First-principles data

## α-quartz germania (P3_121), nitrogen replacing oxygen (N_O)
PBE0 results
remark: the host may rearrange around N_O(+2)
(+/2+) thermodynamic transition level above the valence band edge: 1.54 eV